Simulation summary

Task: estimate the GGA-PBEsol result for Y2O2S (yttrium oxysulfide) [#15] (with the lattice vectors of Bi2O2S).
Answer: lowest optical-branch frequency at the BZ center (negative for an imaginary mode) -44.17 cm^-1, ε∞ (isotropic average) 5.576 and directionally averaged long-wavelength refractive index 2.361
In the lab, unstrained Y2O2S (P-3m1) shows a refractive index of 2.16.

Q: What does GGA-PBEsol give for Ba2N2H [#15] (-1% (001) biaxial strain)?
A: The lowest optical-branch frequency at the BZ center (negative for an imaginary mode) is 69.03 cm^-1.

Q: What does PET-OMat-S (machine-learned potential) give for CoIrW2 [#123] (remark: without LO-TO splitting)?
A: The highest optical phonon frequency at Γ is 229 cm^-1.

Q: What does PET-OMAD-S (machine-learned potential) give for InCa4 [#87]?
A: The ΔEf is -0.20 eV/atom.

Task: estimate the r2SCAN+rVV10 result for Al3Rh2Ir [#65].
Answer: ΔEf -1.11 eV/atom

Q: What does mTASK give for NbTaAu2Ag4Se4S4 [#25]?
A: The hole eff. mass (directional harmonic avg.) is 0.661 m_0.

Q: What does GGA-PBEsol give for GaPdMg [#107]?
A: The bulk resistivity at room temperature is 11.4 μΩ-cm.

Q: What does HSE give for BiAgRb2 [#63]?
A: The calculated lowest direct bandgap is 1.250 eV.